When the reaction cyclo[C(C(CH2)(CH3))CHCHC(CH3)(O)CHCH]* + O* → cyclo[C(C(CH)(CH3))CHCHC(CH3)(O)CHCH]* + OH* on Ru(10-11) is calculated with harmonic transition-state theory on rev-vdW-DF2 (remark: this method missed its lab check on barriers), the log10(k_rev/s⁻¹) at 300 °C, per site at unit coverages is 3.6.
When the reaction HF* + O* → OH* + F* on Rh(100) is calculated with harmonic transition-state theory on RPBE//rev-vdW-DF2 (remark: a lower minimum than the products' lies just after the saddle; the saddle is mainly another motion than the bond's breaking), the log10(k_rev/s⁻¹) at 300 °C, per site at unit coverages is 10.1.